{"compound": "cubic cadmium sulfide", "space_group": "F-43m", "system": "interstitial F atom, with the pure elements as reservoirs", "method": "rev-vdW-DF2 with HSE06 band edges", "remark": "a lower state may be missing; not checked against measurements", "defect formation energy at mid-gap [eV]": -1.89, "equilibrium charge state for a mid-gap Fermi level [e]": -1}
{"compound": "Ru(0001) surface with a 1/4 ML p(2×2) oxygen adlayer in hcp hollow sites", "system": "C atom (in C6H18N3Sn; bonded to 3 H and N; C-N 1.41 Å) of reacted Sn(NMe2)4 (split into C6H18N3Sn (on Ru) and C2H6N (on Ru)), coverage 0.99 per nm²", "method": "RPBE ΔSCF on r2SCAN+rVV10 geometries", "remark": "not checked against measurements; other products may be lower", "Fermi-referenced carbon 1s binding energy plus the adsorbate-free surface's work function, minus the 1s binding energy of carbon bonded to 3 H and N in gaseous Sn(NMe2)4 [eV]": -0.86}
{"compound": "gaseous NbF2Cl3", "system": "name: trichlorodifluoroniobium", "method": "binary-encounter-Bethe (BEB) theory on Hartree-Fock orbitals with an ωB97M-V threshold", "remark": "not checked against measurements; Hartree-Fock's electronic state may differ from DFT's", "total electron ionization cross section at 15 eV [Å²]": 0.604, "total electron ionization cross section at 20 eV [Å²]": 3.30, "total electron ionization cross section at 30 eV [Å²]": 7.80, "total electron ionization cross section at 50 eV [Å²]": 11.9, "total electron ionization cross section at 70 eV [Å²]": 13.1, "total electron ionization cross section at 100 eV [Å²]": 13.2}
{"compound": "reaction SiCl2(NCO)(g) + e⁻ → SiCl(NCO)⁺(g) + Cl(g) + 2e⁻", "method": "PBE0-D3(BJ)//ωB97X-D3(BJ)", "remark": "not checked against measurements", "0 K thermochemical threshold energy [eV]": 12.24}
{"compound": "NH2 adsorbed on Mo(110) precovered with 2.9 (CH3)3CN per nm²", "system": "1.75 nm² cell", "method": "optB88-vdW//rev-vdW-DF2", "remark": "the same calculation in rev-vdW-DF2 missed its lab check on clean surfaces", "formation energy (reference species: NH3(g), H2(g)) [eV]": -1.10}
{"compound": "reaction Si2H6* → 2 SiH3* on Si-terminated ZrSi2(021) (axes c < a < b)", "method": "RPBE//rev-vdW-DF2", "remark": "DFT didn't follow the whole path", "transition-state level on the energy profile, with the gas-phase reactant as zero [eV]": 0.40}
{"compound": "the aqueous equilibrium [Co(H2O)6]²⁺ + NO2⁻ ⇌ [Co(NO2)(H2O)4]⁺ + 2 H2O", "system": "ligand, in any protonation state: nitrite", "method": "ωB97M-V/C-PCM//B3LYP-D4 with no outer waters", "remark": "the same calculation in ωB97M-V/SMD missed its lab check", "common logarithm of the equilibrium binding constant at 25 °C": 6.7}
{"compound": "amorphous InGaZnO4 with 6.9 OH groups/nm²", "system": "Si atom (bonded to 2 H and 2 I, and to O of the surface) of intact adsorbed SiH2I2, coverage 0.86 per nm²", "method": "PBEsol ΔSCF on r2SCAN+rVV10 geometries", "remark": "its lab check passed, but had no case like this; one small patch, and a learned potential made the glass; the surface is metastable, as it has a lower form; at best metastable, as a reacted form is lower", "Si 2p3/2 XPS binding energy referred to the vacuum level of the surface before adsorption and calibrated to a single measured peak [eV]": 106.84}
{"compound": "hydroxylated (0001) surface of wurtzite ZnO with 5.6 nm⁻² bridging OH, after Cl-for-OH exchange of 1.8 nm⁻²", "system": "removal of one surface atom as ZnCl2(g), 1.08 nm² cell", "method": "HSE06//r2SCAN+rVV10", "remark": "not checked against measurements; a rebuilt layer, which a real surface needn't reach; an upper bound; the polar slab has an unscreened field", "E_rem, lowest value among the sites found, any ligands sourced from the surface [eV]": 4.05}
{"compound": "amorphous SiO2 with 4.1 OH/nm²", "system": "reaction O-H* + MoF6 → O-MoF5* + HF at a full inhibitor layer of (dimethylamino)trimethylsilane (bound by SiMe3(NMe2) + H* → SiC3H9* + C2H7N; 2.8 per nm²), 1.45 nm² cell, gas at 10 Pa", "method": "transition-state theory on HSE06-D3(BJ)//r2SCAN+rVV10", "remark": "not checked against measurements; one patch of a glass that a learned potential made; the slab has a lower form; with estimated vibrations", "log10 of the site-normalized net reaction rate in s⁻¹ at 250 °C, with competing channels neglected": -16.9, "log10 of the site-normalized net reaction rate in s⁻¹ at 400 °C, with competing channels neglected": -13.0, "log10 of the site-normalized net reaction rate in s⁻¹ at 550 °C, with competing channels neglected": -10.4}
{"compound": "K single atom on free-standing 1L h-BN with a four-atom vacancy cluster (one N plus three neighbours) whose 6 rim atoms are substituted by O", "method": "HSE06+rVV10 on r2SCAN+rVV10 geometries", "remark": "the same calculation in r2SCAN+rVV10 missed its lab check", "adsorption energy at the most stable site, relative to the isolated atom (positive = bound) [eV]": 0.97, "transition-state energy for penetration relative to the free atom [eV]": -0.82, "energy at the most stable site relative to an adatom on the pristine sheet [eV]": -0.78, "energy at the through-sheet saddle point with respect to an adatom on the defect-free sheet [eV]": -0.63}
{"compound": "B-substituted wurtzite AlN (8.33% cation-site substitution)", "system": "(0001) film at -2% biaxial strain, one quasi-random Al44B4N48 cell", "method": "PBEsol", "remark": "not checked against measurements", "cell length a [Å]": 3.008, "c-axis length [Å]": 4.972}
{"compound": "reaction Ir(Me-amd)(CO)* → Ir(Me-amd)* + CO* on Al/Ir-terminated IrAl(110)", "system": "Me-amd: N,N'-dimethylacetamidinate", "method": "r2SCAN+rVV10//rev-vdW-DF2", "remark": "the same calculation in rev-vdW-DF2 missed its lab check", "activation energy from the adsorbed reactant [eV]": 1.13}
{"compound": "unsupported (010) nanosheet of 5 cation layers taken from the θ polymorph of Al2O3 (C2/m)", "system": "indexed on a 11.8 × 2.9 × 5.6 Å cell, bare", "method": "r2SCAN+rVV10", "remark": "not checked against measurements", "energy of the crystal that it was cut from relative to the bulk α (corundum, R-3c) phase [meV per cation]": 76.9}
{"compound": "uncovered (111) face of rhodium", "system": "surface Rh atom (bonded to H and 9 Rh, and to 2 B of the adsorbate; 0.1 Å above the adsorbate-free surface's top heavy atom) beside reacted B2H6 (split into B2H5 (on Rh) and H (on Rh)), coverage 1.01 per nm²", "method": "r2SCAN on r2SCAN+rVV10 geometries", "remark": "other products may be lower", "Bader charge on Rh in the ground state [e]": -0.11, "Bader charge on core-ionised Rh, counting the hole's positive charge [e]": -0.20}
{"compound": "Co substituting for Ni at the Σ3 (111)[1-10] symmetric tilt grain boundary in CsCl-type NiAl", "system": "one solute atom per 0.57 nm²", "method": "PBEsol", "remark": "not checked against measurements", "E_seg,min (from a substitutional site in bulk NiAl, negative if bound) [eV]": -0.04}
{"compound": "diamond cubic silicon", "system": "interstitial C atom neighboring substitutional Pt, charge -1, spin 1/2, about Cs symmetry, nucleus: Si with 4 Si at 2.34 to 2.36 Å, 5.27 Å from the atom with the most spin, mean of 2 alike", "method": "DD-PBE0 on HSE06 geometries", "local spin population from Voronoi analysis [electrons]": 0.014}
{"compound": "a-Si3N4 surface bearing 4.3 NH2 groups and 4.3 NH groups per nm²", "system": "reaction N-H* + Hf(NMe2)4 → N-Hf(NMe2)3* + HNMe2 (Hf(NMe2)4 = tetrakis(dimethylamido)hafnium) at a full inhibitor layer of 1,2,4-triazole (bound by triazole + NH2* → C2H2N3* + NH3; 3.4 per nm²), 1.16 nm² cell", "method": "HSE06-D3(BJ)//r2SCAN+rVV10", "remark": "not checked against measurements; its edge-sharing tetrahedra may be unusually reactive; one patch of a glass that a learned potential made; the slab has a lower form", "adsorbed-product state energy with respect to the isolated reactants [eV]": 0.22, "ΔE_rxn (separated reactants → separated products) [eV]": -0.37}
{"compound": "Sb substituting for Si at the Σ9 (221)[1-10] symmetric tilt grain boundary in fluorite CoSi2", "system": "one solute atom per 1.27 nm²", "method": "r2SCAN", "remark": "not checked against measurements", "E_seg,min (from a substitutional site in bulk CoSi2, negative if bound) [eV]": -0.63}
{"compound": "gaseous MoEtCl4⁻", "system": "triplet, anion of: tetrachloro(ethyl)molybdenum", "method": "ωB97X-D3(BJ)", "minimum Hirshfeld spin population on any Cl atom": 0.05, "maximum Hirshfeld N_α − N_β on one Cl atom": 0.10}
{"compound": "ruthenium aluminide", "space_group": "Pm-3m", "system": "B on the Al site", "method": "r2SCAN", "defect relaxation volume (216-site supercell) [Å^3]": -7.0, "separation between the defect atom and its nearest Ru neighbour [Å]": 2.43, "Bader charge on the B point-defect atom [e]": -0.20}
{"compound": "Ta(HCl)(NH) adsorbed on N-terminated ε-TaN(10-11)", "method": "rev-vdW-DF2", "remark": "some starts fell apart, so it may be short-lived", "d_min(Ta–N), adsorbate Ta to surface N [Å]": 2.03, "shortest bond from adsorbate Ta to surface Ta [Å]": 2.85, "d_min(N–Ta), adsorbate N to surface Ta [Å]": 2.13, "intramolecular Ta–Cl bond length of the adsorbed species [Å]": 2.69, "intramolecular Cl–H bond length of the adsorbed species [Å]": 1.34, "intramolecular Ta–N bond length of the adsorbed species [Å]": 1.94}
{"compound": "Si DB (Si_3 back-bonded) near SiO2/Si0.75Ge0.25(001), with Si0.75Ge0.25 strained to Si", "system": "0.8 Å into the Si0.75Ge0.25 from interface 2, total charge 0, reaction: Si• + NH3 → Si-NH2 + H", "method": "r2SCAN + harmonic transition-state theory", "remark": "one path at one site in one model; the bonds that change differ from those named; the released atom ends up bonded, not free; only H's modes are counted; no tunnelling; not checked against measurements", "factor by which the forward reaction is faster with hydrogen than with deuterium at 125 °C": 7.4, "factor by which the forward reaction is faster with hydrogen than with deuterium at 400 °C": 3.1}
{"compound": "gas-phase dissociative electron attachment e⁻ + IrCp(C2H4)(CO) → IrCp(CO)⁻ + C2H4", "method": "B2GP-PLYP-D3(BJ)//ωB97X-D3(BJ)", "remark": "not checked against measurements", "0 K thermochemical threshold energy [eV]": 1.07}